Calculated properties

- orthorhombic Co2Ni3Cu2Al7 in Amm2, -3% biaxial strain in the (010) plane: MACE-MPA-0 (machine-learned potential) elastic strain energy 25.31 meV atom⁻¹, mean in-plane stress σ∥ (positive = tensile) -11.96 GPa
- PbHfS3 in R-3, +1.5% shear strain between [11-20] and [0001]: DFT-r2SCAN elastic strain energy 0.376 meV atom⁻¹, shear component of the stress tensor 0.321 GPa
- Nb2CSe2 in R-3m, +2% biaxial strain in the (0001) plane: rev-vdW-DF2 elastic strain energy 11.39 meV atom⁻¹, mean in-plane stress σ∥ (positive = tensile) 5.244 GPa
- trigonal W2Mo2Se3Te5 in P3m1, -1.5% biaxial strain in the (0001) plane: r2SCAN+rVV10 elastic strain energy 6.329 meV atom⁻¹, mean in-plane stress σ∥ (positive = tensile) -2.846 GPa
- monoclinic Cu2SiS3 in Cc, +3% biaxial strain in the (001) plane: DFT-PBEsol elastic strain energy 16.70 meV atom⁻¹, mean in-plane stress σ∥ (positive = tensile) 5.045 GPa
- Ta2Ru in C2/m, +1.2% uniaxial strain along [100]: PET-OMat-S (machine-learned potential) elastic strain energy 1.424 meV atom⁻¹, uniaxial stress σ (positive in tension) 2.241 GPa
- tetragonal Li5HCl4 in I4/mmm, +2% uniaxial strain along [110]: AM05 elastic strain energy 0.939 meV atom⁻¹, uniaxial stress σ (positive in tension) 0.943 GPa
- monoclinic Bi2InS4I in C2/m, +1.5% biaxial strain in the (001) plane: PET-MAD-S 1.6 (machine-learned potential) elastic strain energy 2.940 meV atom⁻¹, mean in-plane stress σ∥ (positive = tensile) 1.133 GPa
- stannite Cu2HgGeS4 in I-42m, -1% biaxial strain in the (110) plane: MACE-MPA-0+D3(BJ) (machine-learned potential) elastic strain energy 1.355 meV atom⁻¹, mean in-plane stress σ∥ (positive = tensile) -1.108 GPa
- wurtzite CdSe, +4.5% shear strain between [11-20] and [0001]: GAM elastic strain energy 2.482 meV atom⁻¹, shear component of the stress tensor 0.550 GPa
- C12H16CdN2S8 in C2/m, +0.8% biaxial strain in the (010) plane: rVV10 elastic strain energy 0.182 meV atom⁻¹, mean in-plane stress σ∥ (positive = tensile) 0.222 GPa
- orthorhombic ordered ScSe0.2S0.8 in Immm, -1.5% uniaxial strain along [100]: PET-OMAD-S (machine-learned potential) elastic strain energy 1.235 meV atom⁻¹, uniaxial stress σ (positive in tension) -1.518 GPa
- rhombohedral KNbO3 in R3m, +1.5% shear strain between [11-20] and [1-100]: optPBE-vdW elastic strain energy 0.635 meV atom⁻¹, shear component of the stress tensor 1.015 GPa
- monoclinic NbW4Mo2 in Cm, -1.5% biaxial strain in the (001) plane: SevenNet-0 (machine-learned potential) elastic strain energy 5.397 meV atom⁻¹, mean in-plane stress σ∥ (positive = tensile) -3.807 GPa
- cubic Mn6FeInO2 in Fm-3m, -3.6% biaxial strain in the (001) plane, other dimensions held: SevenNet-0 (machine-learned potential) elastic strain energy 37.50 meV atom⁻¹, mean in-plane stress σ∥ (positive = tensile) -10.62 GPa
- Sr3TiFe2O9 in P4/mmm, -0.8% uniaxial strain along [110]: PET-OMat-S (machine-learned potential) elastic strain energy 0.536 meV atom⁻¹, uniaxial stress σ (positive in tension) -1.823 GPa
- rhombohedral PtAuAg2 in R-3m, +1.2% uniaxial strain along [0001]: EAM (force field) elastic strain energy 0.908 meV atom⁻¹, uniaxial stress σ (positive in tension) 1.497 GPa
- monoclinic In4NP2As in Pm, -3% biaxial strain in the (100) plane, other dimensions held: GFN1-xTB (tight binding) elastic strain energy 21.05 meV atom⁻¹, mean in-plane stress σ∥ (positive = tensile) -4.897 GPa
- orthorhombic BaIrO2 in Cmcm, +2% biaxial strain in the (010) plane, other dimensions held: r2SCAN+SOC (remark: doubtful) elastic strain energy 8.506 meV atom⁻¹
- BaCaPb in Pnma, -1.5% biaxial strain in the (100) plane, other dimensions held: DFT-PBEsol elastic strain energy 4.101 meV atom⁻¹, mean in-plane stress σ∥ (positive = tensile) -1.094 GPa
- orthorhombic CdZn2STe2 in C222, +2% biaxial strain in the (001) plane: MACE-MPA-0 (machine-learned potential) elastic strain energy 3.684 meV atom⁻¹, mean in-plane stress σ∥ (positive = tensile) 1.149 GPa
- ZnIn2Se4 in R3m, +1% biaxial strain in the (0001) plane: vdW-DF2 elastic strain energy 1.391 meV atom⁻¹, mean in-plane stress σ∥ (positive = tensile) 0.767 GPa
- NbS2, two-dimensional structure, +2% uniaxial strain in its plane, at right angles to a shortest lattice vector: PET-OMat-S (machine-learned potential) elastic strain energy 3.139 meV atom⁻¹, 2D uniaxial stress σ (positive in tension) 1.450 N/m
- famatinite-type In0.75Ga0.25As, -1.5% uniaxial strain along [001]: BEEF-vdW elastic strain energy 0.921 meV atom⁻¹, uniaxial stress σ (positive in tension) -0.670 GPa